First-principles data

| Crystal | System | Method | Result |
|---|---|---|---|
| an isolated pair of neutral Xe and Tl atoms | lowest electronic state found, spin-unrestricted | scalar-relativistic r2SCAN | ⟨S^2⟩ at 1.5 Å separation 0.76; ⟨S^2⟩ at 1.6 Å separation 0.76; ⟨S^2⟩ at 1.8 Å separation 0.76; ⟨S^2⟩ at 2 Å separation 0.76; ⟨S^2⟩ at 2.2 Å separation 0.76; ⟨S^2⟩ at 2.4 Å separation 0.75 |
| isolated system of one neutral neon atom and one neutral krypton atom | lowest-lying state found, unrestricted orbitals | scalar-relativistic r2SCAN | ⟨S^2⟩ at 1.6 Å separation 0.00; ⟨S^2⟩ at 1.8 Å separation 0.00; ⟨S^2⟩ at 2 Å separation 0.00; ⟨S^2⟩ at 2.2 Å separation 0.00; ⟨S^2⟩ at 2.4 Å separation 0.00; ⟨S^2⟩ at 2.6 Å separation 0.00 |
| isolated system of one neutral boron atom and one neutral palladium atom | lowest-lying state found, unrestricted orbitals | scalar-relativistic r2SCAN | ⟨S^2⟩ at 0.9 Å separation 0.75; ⟨S^2⟩ at 1 Å separation 0.75; ⟨S^2⟩ at 1.1 Å separation 0.76; ⟨S^2⟩ at 1.2 Å separation 0.76; ⟨S^2⟩ at 1.3 Å separation 0.76; ⟨S^2⟩ at 1.4 Å separation 0.76 |
| isolated system of one neutral phosphorus atom and one neutral copper atom | lowest-lying state found, unrestricted orbitals | scalar-relativistic r2SCAN | ⟨S^2⟩ at 0.2 Å separation 0.93; ⟨S^2⟩ at 0.25 Å separation 0.00; ⟨S^2⟩ at 0.3 Å separation 0.88; ⟨S^2⟩ at 0.35 Å separation 0.00; ⟨S^2⟩ at 0.4 Å separation 0.00; ⟨S^2⟩ at 0.45 Å separation 0.00 |
| an isolated pair of neutral F and Pt atoms | lowest electronic state found, spin-unrestricted | scalar-relativistic r2SCAN | ⟨S^2⟩ at 0.25 Å separation 0.76; ⟨S^2⟩ at 0.3 Å separation 0.76; ⟨S^2⟩ at 0.35 Å separation 0.76; ⟨S^2⟩ at 0.4 Å separation 0.76; ⟨S^2⟩ at 0.45 Å separation 0.76; ⟨S^2⟩ at 0.5 Å separation 0.76 |
| isolated system of one neutral iridium atom and one neutral lead atom | lowest-lying state found, unrestricted orbitals | scalar-relativistic r2SCAN | ⟨S^2⟩ at 1.6 Å separation 0.76; ⟨S^2⟩ at 1.8 Å separation 0.76; ⟨S^2⟩ at 2 Å separation 0.77; ⟨S^2⟩ at 2.2 Å separation 0.80; ⟨S^2⟩ at 2.4 Å separation 0.90 |
| isolated system of one neutral sodium atom and one neutral bismuth atom | lowest-lying state found, unrestricted orbitals | scalar-relativistic r2SCAN | ⟨S^2⟩ at 1.2 Å separation 0.00; ⟨S^2⟩ at 1.3 Å separation 0.00; ⟨S^2⟩ at 1.4 Å separation 0.00; ⟨S^2⟩ at 1.5 Å separation 0.00; ⟨S^2⟩ at 1.6 Å separation 2.01; ⟨S^2⟩ at 1.8 Å separation 2.01 |
| an isolated pair of neutral Li and F atoms | lowest electronic state found, spin-unrestricted | scalar-relativistic r2SCAN | ⟨S^2⟩ at 0.6 Å separation 0.00; ⟨S^2⟩ at 0.7 Å separation 0.00; ⟨S^2⟩ at 0.8 Å separation 0.00; ⟨S^2⟩ at 0.9 Å separation 0.00; ⟨S^2⟩ at 1 Å separation 0.00; ⟨S^2⟩ at 1.1 Å separation 0.00 |
| isolated system of one neutral phosphorus atom and one neutral titanium atom | lowest-lying state found, unrestricted orbitals | scalar-relativistic r2SCAN | ⟨S^2⟩ at 1 Å separation 3.76; ⟨S^2⟩ at 1.1 Å separation 3.76; ⟨S^2⟩ at 1.2 Å separation 1.32; ⟨S^2⟩ at 1.3 Å separation 3.76; ⟨S^2⟩ at 1.4 Å separation 3.76; ⟨S^2⟩ at 1.5 Å separation 3.77 |
| isolated system of one neutral argon atom and one neutral manganese atom | lowest-lying state found, unrestricted orbitals | scalar-relativistic r2SCAN | ⟨S^2⟩ at 0.5 Å separation 0.75; ⟨S^2⟩ at 0.6 Å separation 0.75; ⟨S^2⟩ at 0.7 Å separation 0.75; ⟨S^2⟩ at 0.8 Å separation 0.75; ⟨S^2⟩ at 0.9 Å separation 0.76; ⟨S^2⟩ at 1 Å separation 3.76 |
| isolated system of one neutral calcium atom and one neutral rhodium atom | lowest-lying state found, unrestricted orbitals | scalar-relativistic r2SCAN | ⟨S^2⟩ at 2 Å separation 0.76 |
| isolated system of one neutral iodine atom and one neutral hafnium atom | lowest-lying state found, unrestricted orbitals | scalar-relativistic r2SCAN | ⟨S^2⟩ at 1.5 Å separation 3.76; ⟨S^2⟩ at 1.6 Å separation 3.76; ⟨S^2⟩ at 1.8 Å separation 0.76; ⟨S^2⟩ at 2 Å separation 0.80; ⟨S^2⟩ at 2.2 Å separation 0.86; ⟨S^2⟩ at 2.4 Å separation 0.94 |